Computed values

TiNbNi2Zn2 [P-3m1], -1.5% biaxial strain in the (0001) plane; r2SCAN meta-GGA; average volume per atom: 13.1 Å3/atom
RbNCO [R3m]; HSE06 hybrid DFT; average volume per atom: 23.5 Å3/atom